Computed values

r²SCAN gives Ti4Cr4Si7 (I4/mmm) a formation enthalpy of -0.5 eV per atom. r²SCAN predicts that PtGaF6 (P-1, no. 2) has a modulus of rigidity of 29.2 GPa, a Young's modulus (Y) of 71.5 GPa, a ν of 0.22, a volumetric mass density of 6.38 g/cm3, a bulk modulus under hydrostatic loading of 40.6 GPa and a universal anisotropic index of 5.0.